Calculations on rhombohedral Be6Ni11Y2 in R-3m, No. 166 with r2SCAN yield an atomic volume of 11.3 Å³ per atom.